Simulation summary

## IrCu6 [P-1, #2]
r2SCAN+rVV10 results
V/N: 11.8 Å^3/atom

## InTeS2 [R-3m, #166]
r2SCAN+D3(BJ)-ATM results
V/N: 25.2 Å^3/atom

## Ti3Cu2 [I4/mmm, #139]
r2SCAN results
V/N: 14.7 Å^3/atom

## Ti2IrRh5 [I4/mmm]
r2SCAN results
V/N: 14.1 Å^3/atom

## Gd2Pd4SiGe3 [Amm2, #38]
PBEsol results
V/N: 17.7 Å^3/atom

## Cs4AgAuBi2 [C2/m, #12]
PET-OMAD-S (machine-learned potential) results
V/N: 41.8 Å^3/atom

## PbZnO2 [P4mm, #99]
LDA results
V/N: 16.5 Å^3/atom

## Hf4MoWSi4 [P4/m, #83]
r2SCAN results
V/N: 16.6 Å^3/atom